Task: estimate the r²SCAN result for V_Si near the interface of SiO₂ on strain-relaxed Si₀.₇₅Ge₀.₂₅(001) (1.2 Å into the Si0.75Ge0.25 from interface 1, at a site bonded to 1 Ge + 1 O + 2 Si) (remark: one site in one model; includes a wider rearrangement of the stack; its rebonding leaves an atom further out short of a bond; not converged with the cell's size; the same calculation in HSE06 missed its lab check).
Answer: E_t − E_v (0/-1), Si₀.₇₅Ge₀.₂₅ 0.56 eV

Task: estimate the HSE06 result for Au on Si's site near the interface of pseudomorphic Si0.75Ge0.25 on Si(001) (2.1 Å into the Si0.75Ge0.25 from interface 1, at a site bonded to 4 Si) (remark: one site in one model).
Answer: E_t − E_v (+1/0), Si₀.₇₅Ge₀.₂₅ 0.09 eV, trap depth below the Si₀.₇₅Ge₀.₂₅ conduction band edge, +1/0 transition 0.83 eV, Fermi energy relative to the Si VBM at which charge states +1 and 0 are equally stable 0.35 eV, thermodynamic transition level (+1/0), energy below the conduction band minimum of Si 0.78 eV, E_t − E_v (0/-1), Si₀.₇₅Ge₀.₂₅ 0.36 eV and trap depth below the Si₀.₇₅Ge₀.₂₅ conduction band edge, 0/-1 transition 0.55 eV

Task: estimate the HSE06 result for an interstitial H atom close to the interface of HfO₂/SiO₂ with Si₀.₇₅Ge₀.₂₅(001) pseudomorphically strained to Si (0.6 Å into the amorphous SiO2 from interface 4, the lower (001) face of Si0.75Ge0.25 against SiO2, bonded to 2 Si at charge +1, bonded to 1 Si at charge -1) (remark: one site in one model; this method missed its lab check).
Answer: E_t − E_v (0/-1), Si₀.₇₅Ge₀.₂₅ 0.58 eV, trap depth below the Si₀.₇₅Ge₀.₂₅ conduction band edge, 0/-1 transition 0.33 eV and E_C − E_t (0/-1, a-HfO₂) 1.47 eV